DFT results

Crystal & Space group & Method & Shear modulus (Hill average) [GPa] & Young's modulus (Hill average) [GPa] & Highest zone-centre vibration of the computed cell [cm⁻¹] & Energy relative to the Immm order [meV/atom] & Poisson's ratio (Hill average) & Longitudinal speed of sound in a polycrystal [km/s] \\
\hline
Sc$_3$As$_2$Se & C2/c & MACE-MPA-0 (machine-learned potential) & 57.36 & 138.2 & 234.8 & -0.751 & 0.204 & 5.616 \\